First-principles data

We ran r²SCAN+D3(BJ)-ATM on Ge substituting for N (5-fold site) in Rb2N3I (space group P4/mbm) (1 in 12) and found that its substitution energy is 2.61 eV. We ran r2SCAN on iron substituting for titanium in titanium disulphide (space group I4$_{1}$/amd, No. 141) (1 of 8 replaced) and found that its substitution energy is 3.94 eV. When a neutral Hg vacancy (site 4 of 4) in CdHg4As2I4 (space group P21) (44-atom cell, from the pure elements) is calculated with MS1 (remark: doubtful: it includes the strain energy of another functional's geometry), the defect formation energy is 2.42 eV. We ran AM05 on zinc substituting for tin in Sb$_{2}$SnZr$_{5}$ (space group C2/c, No. 15) (1 of 4 replaced) and found that its density of states within about 0.4 eV of the Fermi level is 0.770 states/eV per atom.